Calculated properties

At the PBEsol level, a (0 0 1)-oriented Ta3Re4Al surface (space group I4/mmm, no. 139) shows a γ_surf of 3.38 J m-2.